TaW3 (space group Fm-3m) by r²SCAN -> E_form -0.1 eV/atom
ScNi₂In₂ (space group P-3m1) by r²SCAN+rVV10 -> magnetic moment per atom 0.0 Bohr magnetons per atom